Simulation summary

## AlCl on Mo(110)
rev-vdW-DF2 results
remark: this method missed its lab check on binding energies; some starts fell apart, so it may be short-lived
harmonic free energy of adsorption at 10 Pa (200 °C): -1.55 eV
harmonic free energy of adsorption at 10 Pa (300 °C): -1.32 eV
harmonic free energy of adsorption at 10 Pa (400 °C): -1.09 eV

## a-Si3N4 surface bearing 4.3 NH2 groups and 4.3 NH groups per nm², reaction Ru(PhEt)(Et-chd) → Ru(PhEt)* + Et-chd (Ru(PhEt)(Et-chd) = (1-ethyl-1,4-cyclohexadiene)(ethylbenzene)ruthenium) at a full inhibitor layer of acetylacetone (enol) (bound by Hacac + NH2* → C5H7O2* + NH3; 3.4 per nm²), cell footprint 1.16 nm²
HSE06-D3(BJ)//r2SCAN+rVV10 results
remark: not checked against measurements; from a constrained structure, not a true saddle; its edge-sharing tetrahedra may be unusually reactive; one patch of a glass that a learned potential made; the slab has a lower form
transition-state energy (relative to the separated reactants): 4.79 eV
shift of the transition-state energy by the inhibitor (inhibited less uninhibited surface, each at its best site): 3.97 eV

## acid hydrolysis of the Si–C bond in Si(OH)3-CH2SiH3 (a cluster model of SiC or SiCO) by H3O⁺ in aqueous solution, 3 more waters included explicitly, 1 mol dm⁻³ etchant, proceeds dissociatively
ωB97M-V/SMD//B3LYP-D4 results
remark: this method missed its lab check; probably too high, as the hydronium must stay beside the bond
electronic energy of the third intermediate relative to the separated reactants (with the bond broken and nothing in its place): 58.5 kJ/mol
electronic energy of the product complex relative to the separated reactants: -106.8 kJ/mol

## reaction Si(CH3)(OCH(CH2N(CH3)2)(CH3))* → SiOCH(CH2N(CH3)2)(CH3)* + CH3* on Cu(111)
harmonic transition-state theory on optB88-vdW//rev-vdW-DF2 results
remark: the same calculation in rev-vdW-DF2 missed its lab check on barriers
log10 of the forward rate constant in s⁻¹ (200 °C): -2.8
log10 of the forward rate constant in s⁻¹ (300 °C): -0.1
log10 of the forward rate constant in s⁻¹ (400 °C): 1.8
log10 of the backward rate constant in s⁻¹ (300 °C, per site at unit coverages): 10.0

## formation of Rh(CH2CHCH2)2* and CH3CHCH2* from Rh(CH2CHCH2)3* and H* on the Si-terminated (011) facet of MnP-type RhSi (b < a < c setting)
optB88-vdW//rev-vdW-DF2 results
remark: this method puts whole depositions too far uphill
reaction energy (each species adsorbed separately): -2.20 eV

## alpha-Al2O3 (space group R-3c), F on O's site next to a vacancy of Al, charge -2, atom: F with 3 Al at 1.87 to 2.09 Å, part of the defect
HSE06 ΔSCF on r2SCAN geometries results
remark: such values missed their lab check, which had only other elements
core-level F 1s binding-energy shift (relative to F on O's site at charge +1): -1.35 eV

## Hdmpd adsorbed on Ru(0001), Hdmpd: 2,4-dimethyl-1,3-pentadiene
optB88-vdW//rev-vdW-DF2 results
remark: the same calculation in rev-vdW-DF2 missed its lab check
adsorption energy (negative if bound): -2.33 eV
formation energy (against CH4(g) and H2(g)): 4.02 eV

## surface-bound C atom on the Si-terminated PtSi(011) slab, axes b < a < c, 1.3 C atoms/nm², most stable site
rev-vdW-DF2 results
largest displacement of a host atom: 0.24 Å
strain energy of the host lattice: 0.35 eV

## reaction of aqueous OH⁻ with Si(SiH3)3-Br (a cluster model of Si after halogen etching) that breaks the Si-Br bond, 3 extra explicit H2O, [etchant] = 1 M, direct route, no adduct
r2SCAN-D4/SMD//B3LYP-D4 results
remark: this method missed its lab check; no saddle was found, so a constrained structure stands in for it; in ωB97M-V/SMD it lies below a neighboring minimum, so is no barrier from that side
Gibbs energy of the transition state relative to the separated reactants (Si-O forms, Si-Br breaks and H transfer, 25 °C): 31.8 kJ/mol

## gas-phase dissociation WO2(OMe) → WO(OMe) + O
PBE0-D3(BJ)//ωB97X-D3(BJ) results
remark: not checked against measurements
bond dissociation energy at 0 K: 7.06 eV

## an isolated pair of neutral Fe and Au atoms, lowest electronic state found, relative to the separate atoms
scalar-relativistic CCSD(T) results
remark: not checked against measurements
interaction energy (0.35 Å apart): 7392.2 eV
interaction energy (0.9 Å apart): 257.6 eV
interaction energy (1 Å apart): 159.0 eV
interaction energy (1.1 Å apart): 100.6 eV
interaction energy (1.2 Å apart): 64.91 eV
interaction energy (1.3 Å apart): 41.99 eV

## InGaZnO4 with an amorphous structure, Ga atom (bonded to 4 O; 3.21 Å from the defect) at interstitial H (charge +1; as a hydroxyl; nearest metals Zn at 2.3 Å, Zn at 2.3 Å, Zn at 2.5 Å, In at 2.6 Å and Ga at 2.9 Å)
r²SCAN results
remark: such values missed their lab check; a learned potential made the glass
quadrupole coupling C_Q of ⁷¹Ga: 17.6 MHz
field-gradient asymmetry η: 0.69

## HZO (space group #7), Cu-for-Hf substitution, polar orthorhombic phase, Hf and Zr in alternate (001) planes, charge 0, spin 3/2, about C1 symmetry, nucleus: Cu with 6 O at 1.96 to 2.17 Å, part of the defect and with the most spin
PBEsol on HSE06 geometries results
remark: transition-metal guests' couplings missed their lab check; a lower, rearranged state exists; the orbital term is left out, and may be large
axial ⁶³Cu hyperfine coupling b (A∥ = a + 2b): 12.0 MHz

## the reaction 1/2 [IrCl3]2(g) + 5/4 SiH3Cl(g) → IrSi(s) + 1/4 SiHCl3(g) + 7/2 HCl(g)
ωB97M(2) with measured sublimation enthalpies and rev-vdW-DF2's formation energy of the solid results
remark: the same calculation in ωB97M-V missed its lab check
reaction enthalpy at 298 K: -3.11 eV

## gas-phase reaction SiCl3(NHiPr) → SiCl3(NH2) + propene
transition-state theory on CCSD(T)//PBE0-D3(BJ) results
remark: not checked against measurements
log10 of the high-pressure rate constant in s⁻¹ (200 °C): -20.0
log10 of the high-pressure rate constant in s⁻¹ (300 °C): -14.2
log10 of the high-pressure rate constant in s⁻¹ (400 °C): -10.0

## t-ZrO2 (space group P42/nmc) with 12.5% V on the cation sublattice and 3.12% compensating cation vacancies per cation site, zero external stress, random alloy modelled by one Zr27V4O64 SQS
HSE06 results
remark: the same calculation in r2SCAN+rVV10 missed its lab check; the tetragonal cell is distorted, and is tetragonal only on average
mean static permittivity (at fixed strain): 30.8
lowest principal static permittivity (at fixed strain): 21.6
middle principal static permittivity (at fixed strain): 32.5
highest principal static permittivity (at fixed strain): 38.4

## gas-phase dissociation SiMe2(OSiH3) → SiMe2 + SiH3O
PBE0-D3(BJ)//ωB97X-D3(BJ) results
remark: not checked against measurements
bond dissociation energy at 0 K: 4.57 eV

## Br loss from SiH2Br2* to give SiH2Br* and Br* on the Si-terminated (10-11) facet of hexagonal-phase MoSi2
harmonic transition-state theory on RPBE//rev-vdW-DF2 results
remark: the saddle is mainly another motion than the bond's breaking; further bonds break past the saddle
log10 of the reaction probability per collision from the gas (300 °C): -9.0

## t-ZrO2:Sr (P42/nmc) with 3.12% Sr on the cation sublattice and 1.56% charge-compensating V_O on the O sublattice, εxx = εyy = -2% referred to the polar phase's (001) plane, this phase's own lowest-energy orientation, one SQS realization, Zr31SrO63
PBEsol results
remark: the same calculation in r2SCAN+rVV10 missed its lab check
mean static permittivity (at fixed strain): 51.0
static permittivity normal to the film (at fixed strain, with its fourfold axis along the film's normal): 22.2
lowest principal static permittivity (at fixed strain): 22.1
middle principal static permittivity (at fixed strain): 57.5
highest principal static permittivity (at fixed strain): 73.3

## monoclinic hafnium oxide, interstitial Co, spin magnetic moments of 1 and 2 μB in charge states +2 and +1, respectively
r²SCAN results
remark: a lower electronic state was found; such values missed their lab check
relaxation energy (charge +2, from the geometry of charge +1): 1.18 eV
Huang Rhys factor (charge +2, from the geometry of charge +1): 24
effective phonon energy (charge +2, along the +2/+1 configuration coordinate): 44 meV
relaxation energy (charge +1, from the geometry of charge +2): 1.18 eV
Huang Rhys factor (charge +1, from the geometry of charge +2): 26
effective phonon energy (charge +1, along the +2/+1 configuration coordinate): 40 meV

## pair of neutral C and O atoms in vacuum, zero of energy at infinitely separated atoms, lowest electronic state obtained
scalar-relativistic PBE0 results
remark: not checked against measurements
interaction energy (0.05 Å apart): 9977.2 eV
interaction energy (0.07 Å apart): 6394.6 eV
interaction energy (0.1 Å apart): 3844.1 eV
interaction energy (0.125 Å apart): 2713.3 eV
interaction energy (0.15 Å apart): 1994.0 eV
interaction energy (0.2 Å apart): 1168.5 eV

## t-phase (P42/nmc) HfO2 with Al and Ti dopants on 6.25% and 3.12% of the cation sites and compensating vacancies on 1.56% of the O sublattice, zero external stress, random alloy modelled by one Hf29Al2TiO63 SQS
HSE06 results
remark: not checked against measurements; the tetragonal cell is distorted, and is tetragonal only on average
shortest edge of the pseudocubic cell: 5.047 Å
middle edge of the pseudocubic cell: 5.056 Å
longest edge of the pseudocubic cell: 5.191 Å

## InMe3 adsorbed on Si(111), with one Cl on each top Si atom, molecularly adsorbed at 0.87 per nm²
r2SCAN+rVV10 results
remark: at best metastable, as a reacted form is lower in r2SCAN+rVV10
net Bader charge on the adsorbate: 0.02 e
vacuum level shift on adsorption: 0.07 eV

## tetragonal barium titanate, interstitial P
r2SCAN with HSE06 band edges results
remark: the perfect host is probably unstable at 0 K; a lower state may be missing; a charge may not be stable; a further charge may be stable
lowest stable charge: -1 e